First-principles data

Compound	Space group	Case	Method	Cell volume per atom [A^3/atom]
calcium silver silicide (Ca$_{2}$AgSi)	Fm-3m, cubic	-	MS-PBEl	25
B$_{7}$P$_{2}$As$_{3}$Sb$_{2}$	R3m, rhombohedral	-	PET-OMAD-S+D3(BJ) (machine-learned potential)	14
orthorhombic Ru2WNbTa2	Cmmm	P = 10 GPa	MACE-MPA-0 (machine-learned potential)	16
cesium strontium fluoride (Cs$_{2}$SrF$_{4}$)	I4/mmm, tetragonal	at 2 GPa	DFT (r2SCAN)	23
Ga$_{4}$HgSb$_{4}$Te	R3m, rhombohedral	-	PET-OMat-S (machine-learned potential)	31
Sn2Ge2Se3Te	Pm	-	rVV10	29
ordered Sc$_{0.75}$In$_{0.25}$N	C2/m, monoclinic	-	PET-OMAD-S (machine-learned potential)	11
Au$_{4}$SbPBi$_{2}$	I-4, tetragonal	-	DFT (PBEsol)	25
Ti$_{3}$TeO$_{5}$	P31m, trigonal	-	r²SCAN+D3(BJ)	16
Ag2HfP2	P-3m1	-	PET-MAD-S 1.6 (machine-learned potential)	18
KGaSnS4	I-4	-	DFT-LDA	26
radium titanium oxide (RaTiO$_{3}$)	Pm-3m, cubic	-	DFT-LDA	13
Cu$_{4}$Zn$_{2}$Al intermetallic	I4/mmm, tetragonal	-	vdW-DF-cx	14
Sn$_{2}$ZrS$_{5}$Se	Cm, monoclinic	-	SCAN+rVV10	24
Ca4O3S	I-42m	at 12 GPa	DFT (r2SCAN)	16
Hf$_{4}$RhZn intermetallic	P4/mmm, tetragonal	+2% biaxial strain in the (001) plane	r²SCAN+SOC	19
Ti2RuSi2	Immm	+0.8% biaxial strain in the (001) plane	DFT (r2SCAN)	15
zinc-blende calcium selenide	-	-	r²SCAN-L	35
rubidium lithium yttrium fluoride (Rb$_{2}$LiYF$_{6}$)	Fm-3m, cubic	-	DFT (PBEsol)	15
Nb4AlSnC2	P-6m2	-	DFT (r2SCAN)	15
hafnium tantalum nickel silicide (HfTaNi$_{4}$Si$_{4}$)	Cmmm, orthorhombic	-	r²SCAN+rVV10	13
titanium osmium phosphide (Ti$_{2}$Os$_{3}$P$_{2}$)	R3m, rhombohedral	-	DFT (PBEsol)	14
Ti$_{2}$Pb intermetallic	Cmcm, orthorhombic	-	DFT (PBEsol)	19
Ga$_{2}$In$_{3}$P$_{4}$As	Imm2, orthorhombic	-	r²SCAN-L	24